Computed values

| crystal | space group | case | method | result |
|---|---|---|---|---|
| BaAg2GeSe3S | Cm | +1.5% biaxial strain in the (010) plane | DFT (r2SCAN) | distance from Ag to its farthest first-shell neighbor 2.726 angstrom; relative change in the (010) interplanar spacing -1.193 % |
| AgAu7CuSn2 | Cm | -0.75% uniaxial strain along [100] | DFT (r2SCAN) | distance from Ag to its farthest first-shell neighbor 3.383 angstrom; mean lateral strain ε_lat 0.340 % |
| Ag2AsBiSe4 | Imma | at 1 GPa | DFT (r2SCAN) | distance from Ag to its farthest first-shell neighbor 2.915 angstrom; volumetric change -1.455 % |
| K4CuAgSbBi | Cm | +1% uniaxial strain along [001] | DFT (r2SCAN) | distance from Ag to its farthest first-shell neighbor 3.338 angstrom; mean lateral strain ε_lat -0.272 % |
| Ag2Cu3Ru4 | Imm2 | at 2 GPa | DFT (r2SCAN) | distance from Ag to its farthest first-shell neighbor 2.830 angstrom; volumetric change -0.969 % |
| Ag3AuCd2O8 | P-1 | -1.2% biaxial strain in the (010) plane | DFT (r2SCAN) | distance from Ag to its farthest first-shell neighbor 2.011 angstrom; relative change in the (010) interplanar spacing 1.248 % |
| AgF12Sb2 | P-1 | - | r2SCAN+D3(BJ) | distance from Ag to its farthest first-shell neighbor 2.136 angstrom |
| Ag2Pt6Zn | Fmmm | +2.4% biaxial strain in the (001) plane | DFT (r2SCAN) | distance from Ag to its farthest first-shell neighbor 2.842 angstrom; relative change in the (001) interplanar spacing -3.306 % |
| Ag2Zn2AlGaSe6 | P1 | -1.5% uniaxial strain along [010] | hybrid DFT (HSE06) | distance from Ag to its farthest first-shell neighbor 2.661 angstrom; mean lateral strain ε_lat 0.499 % |
| AgAu2Pb | Cmc2_1 | -2.25% biaxial strain in the (100) plane | DFT (PBEsol) | distance from Ag to its farthest first-shell neighbor 3.504 angstrom; relative change in the (100) interplanar spacing 5.682 % |
| AgCo7 | Fmm2 | +1% biaxial strain in the (001) plane | DFT (PBEsol) | distance from Ag to its farthest first-shell neighbor 2.587 angstrom; relative change in the (001) interplanar spacing -0.814 % |
| Ag2Au9Cu | C2/m | +1.5% biaxial strain in the (100) plane | DFT (r2SCAN) | distance from Ag to its farthest first-shell neighbor 2.963 angstrom; relative change in the (100) interplanar spacing -1.753 % |
| Ag4GeS6Si | Cm | at 6 GPa | DFT (r2SCAN) | distance from Ag to its farthest first-shell neighbor 2.650 angstrom; volumetric change -10.16 % |
| Ag4In3Ni | P2/m | +1% biaxial strain in the (100) plane | DFT (r2SCAN) | distance from Ag to its farthest first-shell neighbor 3.862 angstrom |
| Ag2CuO4P | P1 | +0.8% uniaxial strain along [001] | hybrid DFT (HSE06) | distance from Ag to its farthest first-shell neighbor 2.762 angstrom |
| AgAuMo16 | C2/m | -1.6% uniaxial strain along [100] | DFT (r2SCAN) | distance from Ag to its farthest first-shell neighbor 3.237 angstrom; mean lateral strain ε_lat 0.654 % |
| epsilon-Ag3Sn | Pmmn | - | DFT (r2SCAN) | distance from Ag to its farthest first-shell neighbor 3.036 angstrom |